According to r²SCAN, Li2AlON (#186) has a magnetic moment of 0.00 μ_B/atom.
At the r²SCAN level, PrPt (Cmcm) (remark: 4f moments left out) shows a magnetic moment of 0.00 μ_B/atom.
At the r²SCAN level, MnP-type FeP shows a magnetic moment of 0.00 μ_B/atom.
At the r²SCAN level, Ba2CuHgO4 (#123) shows a magnetic moment of 0.00 μ_B/atom.
According to r2SCAN+rVV10, Cs2BeO2 (#14) has a magnetic moment of 0.00 μ_B/atom.
At the r²SCAN level, NaBiF4 (#141) shows a magnetic moment of 0.00 μ_B/atom.
According to r²SCAN, Hf4Hg4N3 (P-6m2) has a magnetic moment of 0.00 μ_B/atom.
At the GGA-PBEsol level, Ba2ThAs2 (#164) shows a magnetic moment of 0.00 μ_B/atom.